Simulation summary

crystal & symmetry & theory & result \\
\hline
Sr2MoO5 & Pnma & r2SCAN & mass per unit volume 5.37 g/cm³; energy relative to competing phases 11 meV per atom; energy of cohesion 5.75 eV atom⁻¹ \\
Zn4CO & P1 & r2SCAN & formation energy per atom -0.44 eV atom⁻¹ \\